formula	symmetry	case	method	result
InGa3Te4	P3m1	+0.75% uniaxial strain along [1-100]	rVV10	a-axis length 4.260 Å; c 16.87 Å; crystal density 5.249 g cm⁻³; average distance from each atom to its closest neighbor 2.674 Å; minimum first-shell distance around In 2.659 Å; longest In bond length in the first coordination shell 2.867 Å
Ga2AlN3	Immm	-2% uniaxial strain along [100]	GGA-PBEsol	a-axis length 2.888 Å; b lattice parameter 4.209 Å; c 8.828 Å; crystal density 6.451 g cm⁻³; average distance from each atom to its closest neighbor 2.045 Å; minimum first-shell distance around N 2.026 Å